First-principles data

Crystal & Symmetry & Case & Theory & Computed band gap [eV] \\
\hline
monoclinic GaAlLi2I8 & C2 & under uniaxial strain of +0.75% in the [001] direction & HSE06 & 3.81 \\